tetragonal YMnSi (100) [P4/nmm, tetragonal], slab thickness = 3.9 Å; PBEsol (remark: doubtful); density of states N(E) averaged over approximately E_F ± 0.2 eV 0.548 states/eV per atom; DOS spin polarization near E_F -31.25 %
InGaTe2 [R-3m], (11-20) surface, 8.5 Å film; r²SCAN+SOC; density of states N(E) averaged over approximately E_F ± 0.2 eV 0.348 states/eV per atom
orthorhombic BaCuO2 (001) [Cmcm, orthorhombic], slab thickness = 6.0 Å; r2SCAN; density of states N(E) averaged over approximately E_F ± 0.2 eV 0.897 states/eV per atom
orthorhombic WMoSi4 [Cmmm, orthorhombic]; LDA (remark: doubtful); density of states N(E) averaged over approximately E_F ± 0.2 eV 0.087 states/eV per atom
V3RuCo2Si3 [Imm2]; PBEsol; density of states N(E) averaged over approximately E_F ± 0.2 eV 0.521 states/eV per atom
monoclinic Ni3Sn4 [C2/m, monoclinic]; PBE; density of states N(E) averaged over approximately E_F ± 0.2 eV 0.436 states/eV per atom
tetragonal Co2NiSi6 (100) [I4/mmm, tetragonal], slab thickness = 5.7 Å; PBE; density of states N(E) averaged over approximately E_F ± 0.2 eV 0.524 states/eV per atom
PtSeTe [P3m1], (11-20) surface, 9.8 Å film; r2SCAN; density of states N(E) averaged over approximately E_F ± 0.2 eV 0.332 states/eV per atom